{"formula": "free-standing monolayer 1H-MoS2 with a hole of one ring (three Mo and three S columns)", "case": "sheet modelled with 72 atoms under periodic boundary conditions", "xc": "HSE06-D3(BJ) on r2SCAN+rVV10 geometries", "size of the largest atomic moment that opposes the main one (in its PAW sphere) [μB]": 0.56, "size of the largest atomic moment (in its PAW sphere) [μB]": 0.58, "theoretical gap between the filled and empty levels at Γ [eV]": 0.88}
{"formula": "one Ne atom on free-standing monolayer 1H-MoS2 with a hole of one ring (three Mo and three S columns)", "case": "at the bottom of the physisorption potential well", "xc": "r2SCAN+rVV10", "size of the largest atomic moment that opposes the main one (in its PAW sphere) [μB]": 0.31, "size of the largest atomic moment (in its PAW sphere) [μB]": 0.39}
{"formula": "one CH4 molecule on unsupported graphene containing a single-hexagon pore of six vacant sites", "case": "at the bottom of the physisorption potential well", "xc": "RPBE-D3(0) on r2SCAN+rVV10 geometries", "remark": "the molecule can also react with the sheet", "size of the largest atomic moment that opposes the main one (in its PAW sphere) [μB]": 0.53, "size of the largest atomic moment (in its PAW sphere) [μB]": 0.53}